Computed values

Formula  Space group  Case  Theory  Remark  Surface energy [J m⁻²]
trigonal HgCdSSe(11-20)  P3m1, #156  8.5-Å-thick slab  LDA  doubtful: it includes the strain energy of another functional's geometry  0.3
orthorhombic lead hexafluorozirconate (PbZrF6)  Cmme, #67  (110) surface plane, 6.2-Å-thick slab  PBEsol  -  0.3
FrLiMgTe2  I-4m2  (100) surface, 13.9 Å film  r²SCAN+D3(BJ)-ATM  -  0.5
orthorhombic Ga6CuPd5(010)  Cmmm, #65  19.5-Å-thick slab  HSE06  doubtful: it includes the strain energy of another functional's geometry  0.9
orthorhombic NiCr4(001)  Fmmm, #69  9.9-Å-thick slab  r2SCAN  -  3.6
tetragonal SnPd2Ti(100)  I4/mmm, #139  4.3-Å-thick slab  r²SCAN+D3(BJ)-ATM  -  1.6
hexagonal Al3IrTa2(10-10)  P6_3/mmc, #194  13.3-Å-thick slab  HSEsol+SOC  doubtful: it includes the strain energy of another functional's geometry  2.2
monoclinic Cd3MgS2Te2(010)  Cm, #8  4.3-Å-thick slab  HSE06  -  0.3